r-boron nitride (R3m), free-standing 2D crystal, 1 monolayer
functional: DFT-r2SCAN
ionization energy: 6.06 eV

monoclinic dicopper tin trisulfide, (010) facet, 5.7 Å thick
functional: DFT-PBEsol
surface energy: 0.49 J/m2

wurtzite cadmium monosulfide, (11-20) facet, 4.2 Å thick
functional: DFT-PBE
calculated smallest direct gap: 2.311 eV
experimental value: bulk CdS (greenockite, P63mc): band gap 2.4 eV

ScAlN2 (R-3m), neutral N vacancy (next to 6 Sc), 32-atom cell
functional: DFT-r2SCAN
calculated widest gap near the Fermi level: 0.738 eV
calculated gap between filled and empty levels: 0.000 eV